## trigonal Ca<sub>6</sub>N<sub>3</sub>H<sub>2</sub>I (No. 164)
r2SCAN results
ΔE(VB1–VB2): 0.00 eV

## SnGeF6 (Fm-3m)
r2SCAN results
ΔE(VB1–VB2): 2.28 eV

## triclinic C<sub>24</sub>H<sub>16</sub>F<sub>4</sub>N<sub>2</sub>O<sub>4</sub> (No. 2)
r2SCAN+rVV10 results
ΔE(VB1–VB2): 0.00 eV

## triclinic C<sub>16</sub>H<sub>14</sub>N<sub>4</sub>O<sub>2</sub> (No. 2)
r2SCAN+rVV10 results
ΔE(VB1–VB2): 0.01 eV

## CuInHfS4 (Imma)
r2SCAN results
ΔE(VB1–VB2): 0.00 eV

## monoclinic NaInTeSe (No. 9)
r2SCAN+rVV10 results
ΔE(VB1–VB2): 0.27 eV

## monoclinic BaCa<sub>2</sub>GeBr<sub>8</sub> (No. 10)
r2SCAN+rVV10 results
ΔE(VB1–VB2): 0.56 eV

## monoclinic Na<sub>3</sub>BS<sub>3</sub> (No. 15)
r2SCAN results
ΔE(VB1–VB2): 0.00 eV

## orthorhombic C<sub>8</sub>H<sub>8</sub>Cl<sub>4</sub>N<sub>4</sub>Zn (No. 63)
r2SCAN+rVV10 results
ΔE(VB1–VB2): 0.00 eV

## trigonal Nd<sub>2</sub>O<sub>2</sub>S (No. 164)
r2SCAN results
ΔE(VB1–VB2): 0.00 eV

## orthorhombic Ba<sub>2</sub>HfSeS<sub>3</sub> (No. 71)
r2SCAN+rVV10 results
ΔE(VB1–VB2): 0.00 eV

## triclinic C<sub>2</sub>H<sub>6</sub>N<sub>10</sub> (No. 2)
r2SCAN+rVV10 results
ΔE(VB1–VB2): 0.12 eV